formula; space group; system; theory; surface formation energy [J/m^2]
ScIr₃B; No. 221; (221) surface; r2SCAN+rVV10; 2.63